First-principles data

crystal	symmetry	system	functional	result
trigonal Rb2Li4UO6	P-3m1, trigonal	-	HSE06	calculated minimum direct band gap 4.18 eV
tetragonal Rb2ThO2Cl2	I4/mmm, tetragonal	-	HSE06	E_f -2.65 eV per atom
LaSI	R-3m	-	HSE06	calculated minimum direct band gap 3.95 eV
orthorhombic LaScO3	Pnma	temperature: 300	Boltzmann equation in PET-MAD, on a structure that the potential relaxed and DFT didn't	mean LTC at 300 K (phonon Boltzmann equation, machine-learned force field) 4.26 W m-1 K-1; average isotopically pure lattice thermal conductivity at 300 K (BTE, machine-learning potential) 4.26 W m-1 K-1; average phonon broadening relative to mode frequency at 300 K from the BTE with a machine-learning force field 2.7 %; fractional contribution of the wave-like channel to κph at T = 300 K from the BTE using a machine-learning potential (MLP) 11 %; Γ_4ph/Γ_total of heat-carrying modes (300 K, BTE, ML potential) 6 %; phonon mean free path at 50% cumulative lattice thermal conductivity at 300 K (BTE, machine-learning potential) 36.3 nm
TaO2Cl	Cmcm	-	r²SCAN+rVV10	E_f -2.69 eV per atom
Nb2BS MAX phase	-	-	PBE	average volume per atom 14.2 Å3/atom
monoclinic Ba3AsI3	P2_1/m, monoclinic	-	r²SCAN+rVV10	magnetic moment 0.00 μ_B/atom
triclinic S2O7I3Cl3	P1, triclinic	-	a fit to the RPA's screening (on r²SCAN's bands)	screening wave vector 1.20 Å⁻¹